Computed values

1. Gd2W4O15 (P21/c): r2SCAN+U with the gap of HSE06, with independent particles k (film, λ = 365 nm) 0.00, thin-film refractive index (n) at λ = 365 nm 2.01
2. BaY2O2 (I4/mmm): r2SCAN, with independent particles k (film, λ = 365 nm) 0.72, thin-film refractive index (n) at λ = 365 nm 1.31
3. Hf4NiAs (I422): r2SCAN, with independent particles k (film, λ = 365 nm) 2.35, thin-film refractive index (n) at λ = 365 nm 2.26
4. Sc2Pt3Si2 (Pbam): r2SCAN, with independent particles k (film, λ = 365 nm) 2.32, thin-film refractive index (n) at λ = 365 nm 3.11
5. full-Heusler Fe2TiSn: r2SCAN, with independent particles k (film, λ = 365 nm) 2.78, thin-film refractive index (n) at λ = 365 nm 2.68
6. Sc3Ru2Au (P4/mmm, tetragonal): r2SCAN, with independent particles k (film, λ = 365 nm) 2.17, thin-film refractive index (n) at λ = 365 nm 3.06
7. SmSbTe (P4/nmm, tetragonal): r2SCAN, with independent particles k (film, λ = 365 nm) 2.10, thin-film refractive index (n) at λ = 365 nm 3.00
8. CuCrTeO6 (P42nm): r2SCAN+U, with independent particles k (film, λ = 365 nm) 0.57, thin-film refractive index (n) at λ = 365 nm 2.29